Within HSE06+D3, C5H5FIN (space group #11) (at 3 GPa) (remark: doubtful) is found to have a hole effective mass (harmonic mean over directions) of 1.441 m₀.

SiSn (space group #156) (-1.5% biaxial strain in the (0001) plane) was studied in PET-MAD-S 1.6 (machine-learned potential), where its mean atomic volume equals 26.8 Å³ per atom.

Within PBEsol+DMFT, Ti6Bi2O (space group C2/m) is found to have a largest local d moment surviving at long times in the paramagnet of 0.254 μ_B, a largest unscreened (instantaneous) d-shell local moment of 1.713 μ_B and a m*/m_band of 1.357.

Within HSE06, ThNa2Sb2 (space group #164) (+2.25% shear strain between [1-100] and [11-20]) (remark: doubtful: the k-points may have missed a band edge, or a crossing of bands) is found to have a computed smallest direct gap of 1.602 eV.